Simulation summary

- single W adatom on S-covered Ru(0001) (θ_S = 0.25 ML): r2SCAN+rVV10 (remark: the added element's arrangement is assumed) distance to the nearest Ru atom (at its lowest site) 2.28 Å, height above the clean surface's outermost atom (at its lowest site) 0.11 Å, Bader charge (at its lowest site) 0.97 e, magnitude of its Hirshfeld spin moment (at its lowest site) 0.00 μB
- bare (100)-oriented silicon surface with asymmetric dimers in a primitive (2×2) pattern, F atom (bonded to C; one of 6 alike) of intact adsorbed hexafluoroacetylacetone (enol), at a coverage of 0.85/nm²: PBEsol ΔSCF on r2SCAN+rVV10 geometries (remark: its lab check passed, but had no case like this) core-level F 1s binding energy (from the vacuum level of the adsorbate-free surface, calibrated to one measured line) 693.00 eV
- non-crystalline Ga-Zn oxide of metal composition Ga:Zn = 1:5, O vacancy (charge +1; the missing O was bonded to 4 Zn; nearest metals Zn at 1.8 Å, Zn at 1.9 Å, Zn at 2.4 Å, Zn at 3.0 Å and Zn at 3.1 Å): LAK on r2SCAN geometries (remark: not checked against measurements; a learned potential made the glass; this form is never the stable one in HSE06) standard deviation of the whole ESR pattern from In, Ga and H hyperfine splittings 0.4 mT, standard deviation of the whole ESR pattern from In, Ga and H hyperfine splittings (without the nucleus that adds most) 0.2 mT, participation ratio of the spin (as a share of a cell of about 150 atoms) 0.061
- an isolated pair of neutral Rb and Tc atoms, lowest electronic state found, classical scattering by the repulsive part of the potential, Tc striking Rb at rest, by laboratory energy: scalar-relativistic r2SCAN (remark: not checked against measurements) nuclear stopping cross section (at 215 eV) 509 eV Å², nuclear stopping cross section (at 644 eV) 974 eV Å², nuclear stopping cross section (at 2146 eV) 1770 eV Å², nuclear stopping cross section (at 6437 eV) 2760 eV Å²
- gas-phase dissociative ionization e⁻ + BCl2(NHtBu) → BCl(NHtBu)⁺ + Cl + 2 e⁻: B2GP-PLYP-D3(BJ)//ωB97X-D3(BJ) (remark: not checked against measurements) thermochemical threshold energy at 0 K 11.25 eV
- wurtzite AlN (P63mc), C on N's site next to interstitial H, charge +1, spin 1/2, about Cs symmetry, nucleus: Al with 3 N at 1.84 to 1.85 Å and 1 C at 2.22 Å, 2.22 Å from the atom with the most spin: PBEsol on HSE06 geometries quadrupole coupling eQVzz/h of ²⁷Al 18.7 MHz, net spin on the atom (in its Voronoi cell) 0.043 electrons
- SiMe4 adsorbed on a free monolayer of MoS2, adsorbed without dissociation, 0.72/nm²: HSE06-D3//r2SCAN+rVV10 (remark: not checked against measurements) adsorption energy (negative if bound) -0.53 eV
- TiO₂ in the rutile structure with Al on 2 of the Ti sites and 1 O site left vacant in 12 formula units, a single unstressed quasi-random cell: DFT (LDA) (remark: not checked against measurements) energy relative to 0.833 rutile TiO2 + 0.083 corundum Al2O3 164.7 meV per formula unit